First-principles data

Calculations on the point defect Hg_{Sn} in rutile tin dioxide (charge 0, spin 1, about D2h symmetry, nucleus: Sn with 6 O at 2.04 to 2.07 Å, 3.23 Å from the atom with the most spin, mean of 2 alike) with HSE06 yield a net unpaired spin inside the atomic Voronoi polyhedron of -0.003 electrons, a s-projected spin magnetization within the atom's PAW sphere of -0.005 electrons, a local p-channel spin population (PAW-sphere projection) of -0.003 electrons, a d contribution to the site's PAW-sphere spin magnetisation of 0.003 electrons and an atomic f spin population ρ_f (PAW sphere) of 0.001 electrons.
Calculations on an ordered alloy with Be on 1 of 8 In sites in InP (space group F-43m) (neutral In7BeP8 cell of symmetry F-43m, in shear on (111) along [11-2], other stresses relaxed) with r2SCAN yield a stored elastic energy under 39.4% shear deformation of 196.6 meV atom⁻¹.
With r²SCAN+rVV10, we obtain for the band of the O-H stretch of weakly hydrogen-bonded OH bonded to Si (the lower in wavenumber of 2 such; one mode per cell) at the reacting site after the step O-Ru(C5H5)* + H2O + H2O → O-Ru(OH)* + CpH + H2O (earlier: RuCp2 binds at O-H and loses Cp as CpH) on SiO2(101) (α-cristobalite, 4.9 single silanols/nm²) (1.6 nm² cell) (remark: not checked against measurements; the product may have lower forms) an IR intensity per cell with the field normal to the surface of 0.7 km/mol.
Calculations on Cr solute at the Σ19 (116)/[1-10] symmetrical tilt grain boundary of bcc Mo (one solute atom per 0.61 nm²) with RPBE (remark: only its sign in r2SCAN was checked against measurements) yield a Rice-Wang embrittlement energy per solute atom, signed negative for embrittlers and positive for cohesion enhancers, solute not redistributed after cleavage of 0.58 eV.